First-principles data

Q: What does DFT-r2SCAN give for MgSiAsP in Cc?
A: The electron effective mass at 2° from the a axis is 0.35 mₑ, the electron effective mass along b is 0.35 mₑ and the m<sub>e</sub>* at 2° from the ab-plane normal is 0.40 mₑ.

Q: What does DFT-r2SCAN give for C5A3 (Ca<sub>5</sub>Al<sub>6</sub>O<sub>14</sub>)?
A: The electron effective mass along b is 0.44 mₑ, the electron effective mass along a is 0.45 mₑ and the electron effective mass along [001] is 0.48 mₑ.